DFT results

At the r²SCAN+U level, the (210) surface plane of schafarzikite-type NiSb2O4 shows a surface energy per unit area of 0.50 J m⁻².

At the r²SCAN+rVV10 level, the (20-1) surface plane of monoclinic CdBe3Se4 (P21) shows a surface energy per unit area of 0.57 J m⁻².

According to r2SCAN, the (001) surface plane of monoclinic Cs3GdSc2O6 (C2/m) (remark: may be polar) has a surface energy per unit area of 1.81 J m⁻².

According to r2SCAN, the (110) surface plane of chalcopyrite BeCN2 has a surface energy per unit area of 1.80 J m⁻².

According to r²SCAN+rVV10, the (001) surface plane of tetragonal AgAu2TaSe4 (P-42m) has a surface energy per unit area of 0.42 J m⁻².

At the r2SCAN level, the (10-13) surface plane of hexagonal Zr2Mo3C5 (P-6m2) shows a surface energy per unit area of 2.68 J m⁻².

At the r²SCAN+rVV10 level, the (111) surface plane of half-Heusler LiMgAs (remark: may be polar) shows a surface energy per unit area of 0.82 J m⁻².

According to PBEsol, the (120) surface plane of orthorhombic Ti2TaO2N (Amm2) has a surface energy per unit area of 2.11 J m⁻².

According to r2SCAN, the (10-17) surface plane of rhombohedral Os5Si4 (R-3m) has a surface energy per unit area of 1.74 J m⁻².

According to r2SCAN, the (331) surface of LiScRuTe (F-43m) (remark: may be polar) has a surface energy per unit area of 1.02 J m⁻².

According to r2SCAN, the (10-13) surface plane of hexagonal WNi2P4 (P-6m2) (spin polarisation off) has a surface energy per unit area of 1.16 J m⁻².

At the r2SCAN level, the (122) surface plane of orthorhombic TiNb3Re2B4 (Amm2) shows a surface energy per unit area of 3.23 J m⁻².

According to r2SCAN, the (100) surface plane of tetragonal Sr2HfGeO6 (I4/m) has a surface energy per unit area of 1.40 J m⁻².

At the r2SCAN level, the (401) surface plane of monoclinic NiAl3 (C2/m) (spin polarisation off) shows a surface energy per unit area of 1.24 J m⁻².

According to r²SCAN+rVV10, the (101) surface plane of tetragonal ZnIn2GeP4 (I-42m) has a surface energy per unit area of 0.99 J m⁻².

According to r2SCAN, the (001) surface plane of tetragonal Zr5Ir3Au7 (I4mm) has a surface energy per unit area of 1.61 J m⁻².

According to LDA, the (11-20) surface plane of hexagonal Sc6RuTe2 (P-62m) has a surface energy per unit area of 1.11 J m⁻².

At the r²SCAN+rVV10 level, the (0001) surface plane of trigonal PdW18S35 (P3m1) shows a surface energy per unit area of 0.20 J m⁻².

At the r2SCAN level, the (0001) surface of Li2PtAl2 (R-3m) shows a surface energy per unit area of 0.76 J m⁻².

At the r2SCAN level, the (01-12) surface of PtSn4 (P3121) shows a surface energy per unit area of 0.48 J m⁻².

At the r2SCAN level, the (100) surface plane of orthorhombic Sr3Zr2O6 (Cmc21) (remark: may be polar) shows a surface energy per unit area of 0.75 J m⁻².

At the r2SCAN level, the (102) surface plane of tetragonal ScVRu2 (P4/mmm) shows a surface energy per unit area of 2.42 J m⁻².

At the r2SCAN level, the (11-2) surface plane of monoclinic La2Y3TaWO12 (C2) shows a surface energy per unit area of 0.96 J m⁻².

At the r2SCAN level, the (11-20) surface plane of rhombohedral Ca3PtO6 (R-3) shows a surface energy per unit area of 1.05 J m⁻².

According to r2SCAN, the (041) surface plane of orthorhombic ZrTa2C (Cmmm) has a surface energy per unit area of 2.71 J m⁻².

At the r²SCAN+rVV10 level, the (110) surface of K2CdTe2 (Ibam) shows a surface energy per unit area of 0.29 J m⁻².

At the r2SCAN level, the (10-13) surface plane of hexagonal LuReC2 (P63/mmc) shows a surface energy per unit area of 2.12 J m⁻².

At the r2SCAN level, the (210) surface of ZrMnNi4 (F-43m) shows a surface energy per unit area of 2.41 J m⁻².

According to PBEsol, the (0001) surface plane of hexagonal Zr4SnB2N2 (P-6m2) has a surface energy per unit area of 1.90 J m⁻².

According to r2SCAN, the (02-1) surface plane of triclinic Be8(SeO5)(SeO4)7 (P1) has a surface energy per unit area of 0.49 J m⁻².

According to r²SCAN+rVV10, the (0001) surface plane of rhombohedral KCuSc2S4 (R3m) has a surface energy per unit area of 0.53 J m⁻².

According to r²SCAN+rVV10, the (221) surface plane of orthorhombic PtRuP8F24 (Cmm2) has a surface energy per unit area of 0.09 J m⁻².